Crystal	Theory	Remark	Result
a single Mo adatom on Al(111) with Si in a quarter of its top layer	transition-state theory on RPBE with r²SCAN+rVV10's prefactor	not checked against measurements; the adatom is metastable, as it's lower once it enters or rearranges the surface; the added element's arrangement is assumed; the prefactor is assumed, and may be tenfold off	rate per path of exchange with a surface atom (25 °C) 2.3e+11 s⁻¹; rate per path of exchange with a surface atom (100 °C) 4.9e+11 s⁻¹
a single Ru adatom on Au(111) under 1.5% of biaxial tension	transition-state theory on r²SCAN+rVV10	not checked against measurements; the prefactor is assumed, and may be tenfold off	rate per path of exchange with a surface atom (25 °C) 2.3 s⁻¹; rate per path of exchange with a surface atom (100 °C) 610 s⁻¹; rate per path of exchange with a surface atom (250 °C) 350000 s⁻¹; rate per path of exchange with a surface atom (400 °C) 1.2e+07 s⁻¹